Calculations on the Cs-Mn-Bi compound CsMnBi (P4/nmm) with r²SCAN+rVV10 yield a ρ_calc of 6.25 g cm⁻³, a decomposition energy ΔEd (compound minus competing phases) of -35 meV per atom and an energy of cohesion of 2.66 eV atom⁻¹.
With GGA-PBE, we obtain for stangersite (SnGeS3) (P21/c) a ρ_calc of 3.42 g cm⁻³, a decomposition energy ΔEd (compound minus competing phases) of 44 meV per atom and an energy of cohesion of 3.57 eV atom⁻¹. Measurements on SnGeS3 (P21/c) find a density of 3.879 g/cm³ (monoclinic, calculated from X-ray cell).
With r²SCAN+U, we obtain for UO (R-3m) a ρ_calc of 13.55 g cm⁻³, a decomposition energy ΔEd (compound minus competing phases) of 359 meV per atom and a D(EF) of 0.34 per eV per atom. Experimentally, UO (NaCl type, Fm-3m) has a density of 14.1 g/cm³ (X-ray).
With r²SCAN+U, we obtain for vanadium ferrite (Imma) a ρ_calc of 5.00 g cm⁻³ and a decomposition energy ΔEd (compound minus competing phases) of 7 meV per atom.
Calculations on hafnium nickel silicide (HfNi2Si4) (Cmcm) with r²SCAN yield a ρ_calc of 7.06 g cm⁻³, a decomposition energy ΔEd (compound minus competing phases) of 33 meV per atom, an energy of cohesion of 5.43 eV atom⁻¹ and a D(EF) of 0.25 per eV per atom.
With r²SCAN, we obtain for barium lanthanum scandium oxide (BaLaScO4) (P21) a ρ_calc of 5.81 g cm⁻³, a decomposition energy ΔEd (compound minus competing phases) of 37 meV per atom and an energy of cohesion of 6.57 eV atom⁻¹.
With r²SCAN, we obtain for La3CuSnS7 (P63) a ρ_calc of 4.82 g cm⁻³, a decomposition energy ΔEd (compound minus competing phases) of -38 meV per atom and an energy of cohesion of 5.09 eV atom⁻¹. Experiment gives La3CuSnS7 (P63) a density of 4.922 g/cm³ (hexagonal, calculated from X-ray cell).
Calculations on iron(II) sulphate (P42/mmc) with r²SCAN+U yield a ρ_calc of 2.09 g cm⁻³. Experiment gives FeSO4 (phase not stated) a density of 3.7 g/cm³.
With r²SCAN+rVV10, we obtain for copper iron chloride (CuFeCl4) (P-42c) a ρ_calc of 3.10 g cm⁻³, a decomposition energy ΔEd (compound minus competing phases) of -43 meV per atom and an energy of cohesion of 3.40 eV atom⁻¹.
With r²SCAN+U, we obtain for sodium nickel fluoride (NaNiF5) (C2/c) a ρ_calc of 3.36 g cm⁻³ and a decomposition energy ΔEd (compound minus competing phases) of 57 meV per atom.
With r²SCAN, we obtain for IrCu3Al6 (P3m1) a ρ_calc of 6.06 g cm⁻³, a decomposition energy ΔEd (compound minus competing phases) of -5 meV per atom, an energy of cohesion of 4.48 eV atom⁻¹ and a D(EF) of 0.16 per eV per atom.
With r²SCAN, we obtain for the Y-Th-Co-Cd compound Y8Th3Co6Cd2 (Cm) a ρ_calc of 7.21 g cm⁻³, a decomposition energy ΔEd (compound minus competing phases) of 98 meV per atom, an energy of cohesion of 4.36 eV atom⁻¹ and a D(EF) of 0.64 per eV per atom.
With r²SCAN+U, we obtain for calcium manganese oxide (Ca2MnO3) (C2/m) a ρ_calc of 3.96 g cm⁻³ and a decomposition energy ΔEd (compound minus competing phases) of 23 meV per atom.
With r²SCAN, we obtain for rhenium(IV) fluoride (I4/m) a ρ_calc of 6.43 g cm⁻³ and an energy of cohesion of 4.39 eV atom⁻¹. Experiment gives ReF4 (phase not stated) a density of 7.49 g/cm³.
Calculations on SCl2 (P21) with r²SCAN+D4 yield a ρ_calc of 2.13 g cm⁻³.
Calculations on vanadium rhenium oxide (VRe2O9) (Cmc21) with r²SCAN+U+rVV10 yield a ρ_calc of 5.27 g cm⁻³ and a decomposition energy ΔEd (compound minus competing phases) of -4 meV per atom.
Calculations on VFe2B2 (P-4m2) with r²SCAN yield a ρ_calc of 6.56 g cm⁻³, a decomposition energy ΔEd (compound minus competing phases) of 28 meV per atom, an energy of cohesion of 5.76 eV atom⁻¹ and a D(EF) of 0.38 per eV per atom.
With GGA-PBEsol, we obtain for barium silver phosphide (BaAgP) (I41md) a ρ_calc of 6.13 g cm⁻³.
With r²SCAN, we obtain for UCoH (Cmcm) a ρ_calc of 12.74 g cm⁻³, a decomposition energy ΔEd (compound minus competing phases) of 216 meV per atom, an energy of cohesion of 4.23 eV atom⁻¹ and a D(EF) of 0.82 per eV per atom.
Calculations on cesium sodium thorium fluoride (CsNa11Th6F36) (R3) with r²SCAN yield a ρ_calc of 5.35 g cm⁻³, a decomposition energy ΔEd (compound minus competing phases) of 27 meV per atom and an energy of cohesion of 5.29 eV atom⁻¹.
With r²SCAN+U, we obtain for cesium cadmium manganese chloride (Cs2CdMnCl6) (P4/mmm) a ρ_calc of 3.83 g cm⁻³ and a decomposition energy ΔEd (compound minus competing phases) of 8 meV per atom.
With r²SCAN, we obtain for the Rb-Au-Hg compound Rb2Au3Hg (Pmma) a ρ_calc of 9.10 g cm⁻³, a decomposition energy ΔEd (compound minus competing phases) of 28 meV per atom, an energy of cohesion of 2.32 eV atom⁻¹ and a D(EF) of 0.27 per eV per atom.
Calculations on platinum tin silicide (Pt2SnSi) (P212121) with r²SCAN yield a ρ_calc of 12.34 g cm⁻³, a decomposition energy ΔEd (compound minus competing phases) of 41 meV per atom, an energy of cohesion of 5.43 eV atom⁻¹ and a D(EF) of 0.25 per eV per atom.
With r²SCAN+rVV10, we obtain for WNbO5Cl (P21) a ρ_calc of 5.07 g cm⁻³, a decomposition energy ΔEd (compound minus competing phases) of 18 meV per atom and an energy of cohesion of 6.26 eV atom⁻¹.
With r²SCAN+rVV10, we obtain for the La-Cu-Ga compound LaCu2Ga (Pmma) (spin-paired calculation) a ρ_calc of 7.51 g cm⁻³, an energy of cohesion of 4.25 eV atom⁻¹ and a D(EF) of 0.593 per eV per atom.
Calculations on BiBaO2I (C2/m) with r²SCAN+rVV10 yield a ρ_calc of 6.81 g cm⁻³, a decomposition energy ΔEd (compound minus competing phases) of 18 meV per atom and an energy of cohesion of 4.43 eV atom⁻¹.
Calculations on yttrium thorium oxide (Y2Th2O7) (R-3m) with r²SCAN yield a ρ_calc of 8.03 g cm⁻³, a decomposition energy ΔEd (compound minus competing phases) of 71 meV per atom and an energy of cohesion of 7.61 eV atom⁻¹.
Calculations on InAl3As4 (Pmn21) with r²SCAN yield a ρ_calc of 4.26 g cm⁻³, a decomposition energy ΔEd (compound minus competing phases) of 8 meV per atom and an energy of cohesion of 3.64 eV atom⁻¹.
With r²SCAN, we obtain for actinium cobalt arsenide (AcCo2As2) (I4/mmm) a ρ_calc of 8.86 g cm⁻³, a decomposition energy ΔEd (compound minus competing phases) of 92 meV per atom, an energy of cohesion of 4.45 eV atom⁻¹ and a D(EF) of 0.68 per eV per atom.
Calculations on Ba2H2O (Pnma) with r²SCAN+rVV10 yield a ρ_calc of 4.68 g cm⁻³, a decomposition energy ΔEd (compound minus competing phases) of 161 meV per atom and an energy of cohesion of 3.76 eV atom⁻¹.
With GGA-PBE, we obtain for NaAlH4 (P3121) a ρ_calc of 0.82 g cm⁻³, a decomposition energy ΔEd (compound minus competing phases) of 27 meV per atom and an energy of cohesion of 2.37 eV atom⁻¹. When NaAlH4 (tetragonal, I41/a) is measured, the density is 1.28 g/cm³.
With r²SCAN+U, we obtain for manganese chromium oxide (MnCr2O6) (P-1) a ρ_calc of 4.75 g cm⁻³.